First-principles data

formula, symmetry, case, method, remark, result
HfW3Mo2N6, #12, "-3.6% biaxial strain parallel to (001), zero out-of-plane strain", GGA-PBE, -, "density of states within about 0.4 eV of the Fermi level 0.360 states/eV per atom; energy relative to the unstrained cell 74.82 meV/atom; mean in-plane stress, positive in tension -33.86 GPa"
Hf4AlGa, #97, -, LDA (VWN), -, density of states within about 0.4 eV of the Fermi level 0.994 states/eV per atom
TiSn3Se8, #10, -, vdW-DF2, doubtful: it relaxed to a cell whose proportions differ from the given one's by over 8%, density of states within about 0.4 eV of the Fermi level 0.607 states/eV per atom
TiMo2ReS8, Pmm2, +1% biaxial strain in the (010) plane, DFT-LDA, -, density of states within about 0.4 eV of the Fermi level 0.452 states/eV per atom
MoB2, #194, under 4 GPa pressure, rSCAN, -, density of states within about 0.4 eV of the Fermi level 0.264 states/eV per atom
Mo3ReS4Se4, #187, "+2% biaxial strain parallel to (0001), zero out-of-plane strain", PBE+D3(BJ), -, "density of states within about 0.4 eV of the Fermi level 0.240 states/eV per atom; spin polarisation near the Fermi level 6.66 %; energy relative to the unstrained cell 8.660 meV/atom; mean in-plane stress, positive in tension 3.887 GPa"
WCoSi, #38, uniaxial strain ε = -0.8% along [010], GGA-PBE, -, "density of states within about 0.4 eV of the Fermi level 0.596 states/eV per atom; energy relative to the unstrained cell 0.949 meV/atom; uniaxial stress, positive in tension -3.058 GPa"
Si11C, Cm, +3% shear strain between [010] and [001], GGA-PBEsol, -, density of states within about 0.4 eV of the Fermi level 0.094 states/eV per atom; energy relative to the unstrained cell 2.986 meV/atom; shear stress 1.740 GPa
Hf6C5, #12, -, GGA-PBE, -, density of states within about 0.4 eV of the Fermi level 0.225 states/eV per atom
Nb2WMoSe8, Pmm2, +1% biaxial strain in the (010) plane, DFT-LDA, -, density of states within about 0.4 eV of the Fermi level 0.548 states/eV per atom
Sc2AlB3N6, #156, -, r²SCAN+rVV10, -, density of states within about 0.4 eV of the Fermi level 0.319 states/eV per atom
TaSi5C6, #156, -, GFN1-xTB (tight binding), -, density of states within about 0.4 eV of the Fermi level 0.213 states/eV per atom
Hf2W2AlC3, #164, under biaxial strain of +3% in the (0001) plane, rSCAN, -, density of states within about 0.4 eV of the Fermi level 0.308 states/eV per atom
Pt4GeSi3, #26, uniaxial strain ε = +2% along [010], optB88-vdW, "doubtful: the average over energy may be far from the value at the Fermi level itself, and can even change the other way", density of states within about 0.4 eV of the Fermi level 0.268 states/eV per atom
TiGeSi, P2, -, GGA-PBEsol, -, density of states within about 0.4 eV of the Fermi level 0.376 states/eV per atom
YGa6InN8, #12, under 12 GPa pressure, GGA-PBE, -, density of states within about 0.4 eV of the Fermi level 0.032 states/eV per atom
W2MoN3, R3, +0.8% biaxial strain in the (0001) plane, GGA-PBE, -, density of states within about 0.4 eV of the Fermi level 0.668 states/eV per atom
Hf5NbC3N3, P3m1, -, PW91+SOC, -, density of states within about 0.4 eV of the Fermi level 0.260 states/eV per atom
CuAl5, #164, uniaxial strain ε = -3% along [0001], r²SCAN, -, "density of states within about 0.4 eV of the Fermi level 0.332 states/eV per atom; energy relative to the unstrained cell 4.255 meV/atom; uniaxial stress, positive in tension -1.919 GPa"
TaNbTiN3, P-6m2, +1% uniaxial strain along [11-20], GGA-PBEsol, -, density of states within about 0.4 eV of the Fermi level 0.364 states/eV per atom
IrCo, #166, under biaxial strain of -2.4% in the (11-20) plane, SCAN, -, density of states within about 0.4 eV of the Fermi level 1.034 states/eV per atom; largest spin moment on one atom 1.791 μB
Rh5B4, #194, under 6 GPa pressure, AM05, -, density of states within about 0.4 eV of the Fermi level 0.320 states/eV per atom
TaVN2, #174, -, r²SCAN, -, density of states within about 0.4 eV of the Fermi level 0.213 states/eV per atom
W2Mo2SeTe7, #6, under biaxial strain of +2% in the (001) plane, PBE+D3(BJ), -, "density of states within about 0.4 eV of the Fermi level 0.358 states/eV per atom; energy relative to the unstrained cell 9.069 meV/atom; mean in-plane stress, positive in tension 3.090 GPa"